| Compound | Symmetry | Method | Remark | Formation energy [eV atom⁻¹] |
|---|---|---|---|---|
| Sb4O7 | P-1 | DFT-PBEsol | - | -1.3 |
| CsY2TlS4 | P-6m2 | rVV10+SOC | - | -1.8 |
| SrPt2GaAl intermetallic | I-4m2 | MS0 | - | -1.0 |
| copper tin lead selenide (Cu4SnPbSe6) | Cm | DFT-PBEsol | - | -0.2 |
| TiSiC2 | P63mc | r2SCAN+rVV10 | doubtful: it includes the strain energy of another functional's geometry | -0.2 |
| kesterite CuAgZnSnS4 | - | PET-OMAD-S (machine-learned potential) | - | -0.4 |
| Y3Sb2Se | P-3m1 | hybrid DFT (HSE06) | doubtful: it includes the strain energy of another functional's geometry | -1.6 |
| rubidium platinum oxide (Rb2PtO2) | Immm | optB86b-vdW | doubtful: it includes the strain energy of another functional's geometry | -1.2 |
| CdIn2GeO6 | R3 | WC | doubtful: it includes the strain energy of another functional's geometry | -1.5 |
| YInSTe | R3m | hybrid DFT (HSE06) | - | -1.3 |
| Ta2W3Mo4 | P-3m1 | MACE-MPA-0 (machine-learned potential) | - | -0.1 |
| La2Zn3InAl4 intermetallic | Amm2 | DFT-PBEsol | - | -0.4 |
| zirconium tin oxide (ZrSnO4) | I-4m2 | DFT-PBEsol | - | -2.6 |
| SrCaCu2 intermetallic | Amm2 | DFT-PBEsol | - | -0.1 |
| CuZnHgBS4 | I-4 | SevenNet-l3i5 (machine-learned potential) | - | -0.4 |
| ZrSi2O6 | P-31m | DFT (LDA) | - | -3.3 |